Calculated properties

| Crystal | Space group | Case | Functional | Remark | Result |
|---|---|---|---|---|---|
| CoNi$_{2}$Ir | No. 123 | - | r2SCAN meta-GGA | - | mean atomic volume 11.8 Å3/atom |
| In$_{5}$N$_{2}$AsSb$_{2}$(010) surface | No. 8 | thickness t = 6.0 Å | PET-MAD-S 1.6 (machine-learned potential) | - | specific surface energy 0.54 J m-2 |
| PtOF$_{2}$ | - | point defect $\mathrm{Se_{F}}$ (2-fold site) in a sheet, substitution level 1/16 | N12-SX | doubtful | ionization energy 8.57 eV |
| Fe4CoAl2 | R-3m | (0001) surface, 5.8 Å film | EAM (force field) | - | specific surface energy 1.95 J m-2 |
| Mg$_{2}$Y$_{3}$CrS$_{8}$ | No. 166 | point defect $\mathrm{Br_{S}}$ (next to 1 Mg and 3 Y), substitution level 1/16 | WC | - | cell spin magnetic moment 7 μB; highest spin magnetic moment among all atomic sites 3.498 μB |
| Mg$_{12}$AuIn$_{3}$ | No. 123 | neutral point defect $\mathrm{V_{In}}$ (site 2 of 2), 32-atom host supercell, chemical potentials taken from the elemental phases | HSE06 hybrid DFT | doubtful: it includes the strain energy of another functional's geometry | energy of formation 1.25 eV |
| TiTaMoRu | No. 216 | neutral point defect $\mathrm{Ta_{Ti}}$, 32 atoms per supercell | SG4 | - | density of electronic states g(E) within roughly 0.4 eV on either side of the Fermi level 0.635 states/eV per atom |
| LaScNiP$_{2}$(10$\bar{1}$0) surface | No. 186 | thickness t = 3.5 Å | GGA-PBEsol | - | specific surface energy 1.64 J m-2 |